Simulation summary

| formula | space group | system | method | remark | result |
|---|---|---|---|---|---|
| Ti3InN | Pm-3m | - | GGA-PBEsol | without LO-TO splitting | highest phonon wavenumber at q = 0 (without LO–TO splitting) 603 cm^-1 |
| Hf3WAl2C2 | P3m1 | - | PET-MAD-S 1.6 (machine-learned potential) | - | Hill shear modulus 116.1 GPa; VRH-averaged elastic modulus E 276.4 GPa; C11 297.8 GPa; C12 62.97 GPa; C13 85.52 GPa; C33 274.0 GPa |
| antifluorite beryllium carbide | - | pressure: 15 GPa | GGA-PBEsol | - | calculated E_g 1.1 eV |
| Rb3LiI4 | Pm-3m | - | GGA-PBEsol | - | CBM effective mass 0.39 m0 |